At the rev-vdW-DF2 level, adsorbed CF₃C(O)CCO on Cu(111) shows a shortest bond from adsorbate C to surface Cu of 2.16 Å, a shortest bond from adsorbate O to surface Cu of 2.04 Å, a longest O-C bond length within the adsorbate of 1.25 Å, a longest C-C bond length within the adsorbate of 1.55 Å and a longest C-F bond length within the adsorbate of 1.36 Å.
According to r2SCAN+rVV10, HexSH adsorbed on bare Cu2O(111) (0.81 intact molecules per nm²) has a shortest bond from adsorbate C to surface Cu of 2.35 Å, a shortest bond from adsorbate S to surface Cu of 2.16 Å, a shortest bond from adsorbate H to surface Cu of 1.84 Å, a shortest hydrogen bond (S-H···O, from the adsorbate's H to the acceptor) of 2.23 Å, a largest change in C-H bond length on adsorption of 0.032 Å and a largest change in S-C bond length on adsorption of 0.018 Å.